Calculations on the (110) surface of NbNi2Al (P4/mmm) (5.9 Å film) with r²SCAN+rVV10 yield a vacuum work function of 4.47 eV. Calculations on the (112̄0) facet of rhombohedral CoPt₂Ni₄ (R3m, no. 160) (t_film = 3.9 Å) with r2SCAN yield a vacuum work function of 4.66 eV. Calculations on a sheet of TiSnS3Se (Cm) (1 layer) with LDA (remark: doubtful) yield a vacuum work function of 6.42 eV. Calculations on the (101̄0) facet of trigonal Zr₂N (P3̄m1, no. 164) (t_film = 5.6 Å) with LDA yield a vacuum work function of 2.61 eV. Calculations on the (10-10) surface of Mg3Ir2RhGa3 (P-62m) (12.6 Å film) with LDA yield a vacuum work function of 4.10 eV. With PBEsol, we obtain for the (110) surface of Ti3Fe2Pd (P4/mmm) (4.1 Å film) a vacuum work function of 4.26 eV. Calculations on a thin (100)-oriented layer of Ba₃Al₂Sn₂ (thickness ≈ 11 Å, Ga substituted for the outermost Al) with HSE06 yield a vacuum work function of 3.19 eV. With LDA, we obtain for the (110) facet of monoclinic CaZn₃Ge₂ (C2/m, no. 12) (t_film = 7.8 Å) a vacuum work function of 3.51 eV. With HISS, we obtain for the (101̄1) facet of rhombohedral Pt₂PdGe₄ (R3̄m, no. 166) (t_film = 10.2 Å) a vacuum work function of 4.85 eV. With r²SCAN+D3(BJ)-ATM, we obtain for Bi substituting for Se (site 1 of 4) in a sheet of HfZrS2Se2 (1 in 12) a vacuum work function of 5.47 eV. Calculations on the (010) facet of TiSi2-type RuAl₂ (t_film = 10.0 Å) with HSE03 yield a vacuum work function of 4.78 eV. With r²SCAN+rVV10, we obtain for the (100) facet of tetragonal Ni₇Ge₂Si (I4/mmm, no. 139) (t_film = 3.6 Å) a vacuum work function of 4.78 eV.